{"compound": "Ta2O5 glass", "system": "one H2O molecule", "method": "transition-state theory on r²SCAN on r²SCAN+rVV10 geometries", "remark": "not checked against measurements; a learned potential made the glass; for the intact gas, which may also react with the glass; uncertain by an order of magnitude or more; a real film may be far more permeable; in some cells a lower path may be missing, or the top is approximate, as no saddle converged, or the gas reacts beyond the saddle, or one of the path's saddles is unconfirmed, so the barrier may be too low", "decadic logarithm of the gas permeability coefficient in mol/(m s Pa), low-concentration limit, 200 °C, median of 5 model cells": -29.2, "decadic logarithm of the gas permeability coefficient in mol/(m s Pa), low-concentration limit, 400 °C, median of 5 model cells": -25.1}
{"compound": "HCOO adsorbed on Ir(111)", "method": "optB88-vdW//rev-vdW-DF2", "remark": "the same calculation in rev-vdW-DF2 missed its lab check", "ΔEf (vs. H2O(g), CH4(g), H2(g)) [eV]": 0.99}
{"compound": "amorphous In-Ga-O with In:Ga = 3:1", "system": "Ga atom (bonded to 4 O; 3.40 Å from the defect) at an O vacancy holding one H (charge -1; as H on metal; the missing O was bonded to 3 In and 1 Ga; nearest metals Ga at 1.6 Å, In at 2.3 Å, In at 2.6 Å, In at 3.0 Å and In at 3.6 Å)", "method": "r²SCAN", "remark": "such values missed their lab check; a learned potential made the glass; it may ionize in a larger cell; metals trap two of the electrons, and in HSE06 such forms are almost never as stable as charge +1", "⁷¹Ga quadrupole coupling C_Q (eQV_zz/h) [MHz]": 10.9, "quadrupole asymmetry parameter η": 0.13}
{"compound": "hexagonal GaN", "system": "defect pair of substitutional Si on the Ga site and an interstitial H atom (Si(Ga)–H(i)), charge 0, Cs symmetry, atom: the defect's Si, with 1 H and 4 N as neighbours", "method": "r²SCAN", "Einstein frequency along the stiffest axis (all other atoms fixed) [cm⁻¹]": 524, "ν̃_E (intermediate-stiffness axis, all other atoms fixed) [cm⁻¹]": 516, "lowest principal Einstein frequency of the atom with the rest of the lattice held fixed [cm⁻¹]": 438}
{"compound": "CCHC(C)CHCHCC* → CCHCCHCHCC* + C* on Ru(0001)", "method": "rev-vdW-DF2", "remark": "not checked against measurements", "ΔrE for separately adsorbed species [eV]": -0.05}
{"compound": "wurtzite Al0.75Sc0.25N with Hf on 4.17% of the cation sites and C on 4.17% of the anion sites", "system": "stress-free, one quasi-random Al34Sc12Hf2C2N46 cell", "method": "r²SCAN+rVV10", "remark": "this method missed its lab check", "kt2 (electromechanical coupling) [%]": 18.9}
{"compound": "amorphous In-Ga oxide (In:Ga = 1:5)", "system": "O atom (bonded to 1 In and 2 Ga; 2.56 Å from the defect) at an O vacancy holding one H (charge +1; as H on metal; the missing O was bonded to 1 In and 3 Ga; nearest metals Ga at 2.0 Å, In at 2.3 Å, Ga at 2.4 Å, Ga at 2.9 Å and In at 3.6 Å)", "method": "r²SCAN", "remark": "such values missed their lab check; a learned potential made the glass", "¹⁷O QCC (C_Q) [MHz]": 5.17, "quadrupole asymmetry parameter η": 0.21}
{"compound": "isolated Y atom on a suspended pristine 1T-TiS2 monolayer", "method": "HSE06+rVV10 on r²SCAN+rVV10 geometries", "remark": "the same calculation in r2SCAN+rVV10 missed its lab check", "E_bind at the most favourable binding site, free-atom reference, positive when bound [eV]": 6.18, "ETS (through-sheet penetration, free atom = 0) [eV]": -3.17}
{"compound": "reactant complex of the gas-phase reaction Ru(C2H5)Cp(CO) + Si(OH)(CH3)(OSiH3)2 → RuH(OSi(CH3)(OSiH3)2)(C2H5)Cp(CO)", "system": "singlet; second reactant: a molecular model of a silanol beside a methyl; surface modeled: a low-k organosilicate", "method": "ωB97X-D3(BJ)", "hydrogen–oxygen distance for the bond that the reaction cleaves [Å]": 0.97, "MBO(H–O) for the bond broken during the reaction": 0.85, "r(Ru–H) for the bond made in the reaction [Å]": 2.56, "Ru-H Mayer bond order (bond formed by the reaction)": 0.03, "r(Ru–O) for the bond made in the reaction [Å]": 3.51, "Ru-O Mayer bond order (bond formed by the reaction)": 0.00}
{"compound": "bare m-HfO2(001) surface", "system": "ordered monolayer of the phosphonic acid C12H27O3P (R-PO(OH)2 → RPO3H* + H*, R = dodecyl, H* on a surface anion), 3.79 molecules per nm², 1 per cell", "method": "rev-vdW-DF2", "remark": "this kind of calculation missed its lab check; includes a rearrangement of the surface", "d_SAM (top uncoated-surface atom to top adsorbate atom, excl. H) [Å]": 12.1}
{"compound": "the gas-phase dissociation CHFClBr⁻ (in loosely held pieces) → CHFCl⁻ + Br", "method": "ωB97M-V//ωB97X-D3(BJ)", "remark": "not checked against measurements", "reaction energy for dissociation at 0 K [eV]": 2.57}
{"compound": "zinc-blende GeSi", "space_group": "No. 216", "system": "substitutional Au on the Ge site (Au(Ge)), ordered model, charge -1", "method": "HSE06", "remark": "rough, as its electronic state depends on the k-points; the force constants are rough", "Au–Si bond-stretching stiffness for each of the 4 Si atoms closest to Au [eV/Å²]": 6.9}
{"compound": "a-In–Ga–Zn–O with cation ratio In:Ga:Zn = 1:1:2", "system": "Zn atom (bonded to 4 O; 3.04 Å from the defect) at interstitial H (charge -1; as H on metal; nearest metals In at 1.8 Å, In at 2.0 Å, In at 2.9 Å, Zn at 3.0 Å and Zn at 3.0 Å)", "method": "r²SCAN", "remark": "not checked against measurements; a learned potential made the glass; usually not the lowest form at this charge; includes a lasting rearrangement of the glass; without the cell's charged background, about 0.2 eV higher per unit of positive charge; with the core hole its sign may differ", "ΔEB(Zn 1s, initial state) with respect to the pristine-film Zn average [eV]": -0.09, "change in the atom's initial-state Zn 1s binding energy on introducing the defect [eV]": -0.33}
{"compound": "the aqueous cleavage of the Si-O bond of Si(OSiH3)2(OH)-OSiH3 (a cluster model of SiO2) by water (helped by NH4⁺)", "system": "3 further explicit waters, etchant at 1 mol/L, an alternative to the lowest path found, associative path", "method": "ωB97M-V/SMD//B3LYP-D4", "remark": "this method missed its lab check", "ΔG‡(25 °C, largest rise from reactants or any earlier minimum) [kJ mol⁻¹]": 99.1}
{"compound": "gaseous ZnCl2(PMe3)", "method": "PBE0-D3(BJ)", "dipole moment [D]": 8.30, "energy of the highest occupied molecular orbital [eV]": -7.41, "calculated ΔE_HOMO-LUMO [eV]": 6.63, "zero-point energy (ZPE) [kJ mol⁻¹]": 306.1, "entropy at 298 K and standard pressure [J/(mol K)]": 468, "harmonic wavenumber of the strongest infrared band [cm⁻¹]": 982}
{"compound": "4H-SiC", "space_group": "No. 186", "system": "interstitial Ta atom (Ta(i)), net spin 1 μB at charge +4 and 0 μB at charge +3", "method": "HSE06", "remark": "the same atoms are lower as another defect; an unsure charge correction", "ΔQ (+4/+3) [amu^½ Å]": 2.46, "maximum displacement of any atom between the q = +4 and q = +3 geometries [Å]": 0.15}
{"compound": "2H-MoSe2:Nb (P63/mmc, [Nb] = 6.7×10²⁰ cm⁻³, 4.17% of Mo sites)", "system": "bulk layered crystal, periodic array of neutral dopants, at the undoped r2SCAN+rVV10 lattice, no spin-orbit coupling", "method": "LAK on r²SCAN+rVV10 geometries", "remark": "not checked against measurements; the sampled k-points may miss some valleys", "E_VBM − EF [eV]": 0.256, "energy difference between the conduction band edge and the Fermi level (Ec − EF) [eV]": 1.282}
{"compound": "thermal ALD of NiSi on Ni/Si-terminated NiSi(111) from Ni(iPr-amd)2, then SiH3Cl", "system": "doses: 10 Pa for 2 s then 100 Pa for 10 s, with 5 s purges, iPr-amd: N,N'-diisopropylacetamidinate", "method": "a mean-field microkinetic model on rev-vdW-DF2 (worse than guessing on published processes)", "remark": "this model missed its lab check; growth from the precursor alone may be false; the precursor already loosens a ligand as it lands; the model has no sink for the precursor's carbon, so any that stays limits growth; some by-products' volatility is assumed; no growth of NiSi, with solid SiC favoured; that may be false, as this functional puts deposition too far uphill", "net Ni atom uptake per ALD cycle at 400 °C [atoms/nm²]": 0.00, "net Si atom uptake per ALD cycle at 400 °C [atoms/nm²]": 0.00}
{"compound": "gaseous Bi(OH)⁻", "system": "anion of: hydroxobismuth", "method": "ωB97M-V//ωB97X-D3(BJ)", "multiplicity of the electronic ground state": 2}
{"compound": "CH2C(CH2)O on the (111) surface of copper", "method": "rev-vdW-DF2", "remark": "this method missed its lab check", "ΔEf (vs. CH4(g), H2O(g), H2(g)) [eV]": 3.61}
{"compound": "gaseous i-C3F7OCH3", "system": "name: heptafluoroisopropyl methyl ether", "method": "binary-encounter-Bethe (BEB) theory on Hartree-Fock orbitals with an ωB97M-V threshold", "remark": "not checked against measurements", "position of the maximum in the electron ionisation cross-section [eV]": 118}
{"compound": "neutral V atom interacting with a neutral Ru atom in vacuum", "system": "lowest electronic state found, head-on collision, by centre-of-mass energy", "method": "scalar-relativistic ωB97M-V", "remark": "not checked against measurements", "r_min(E = 1000 eV) [Å]": 0.592, "r_min(E = 3000 eV) [Å]": 0.4087}
{"compound": "polar orthorhombic (Pca21) ZrO2", "system": "(111) film at -2% biaxial strain, uniform polarization reversal with the polar and spacer layers swapping roles", "method": "r²SCAN", "remark": "not checked against measurements", "polarization switching barrier [meV per formula unit]": 30.6, "c-axis spontaneous polarization, half the polarization change on switching [μC/cm²]": 56.1}
{"compound": "β-Si3N4", "space_group": "No. 176", "system": "defect pair of substitutional B on the Si site and an interstitial H atom (B(Si)–H(i)), net spin 1 μB at charge -1 and 0 μB at charge -2, in a metastable form at charge -2", "method": "DD-r²SCAN", "remark": "one charge is never the lowest (negative U); it has rearranged away from the named sites; the pair isn't bound at some charges; one vibration describes it poorly; such barriers missed their lab check, and real ones can be far lower", "classical thermal barrier for electron capture from the 1D configuration-coordinate model, starting charge state -1 [eV]": 1.16, "electron capture barrier from Marcus theory (initial charge state -1) [eV]": 0.13, "ΔEb for h⁺ capture (Marcus), initial charge state -2 [eV]": 0.45}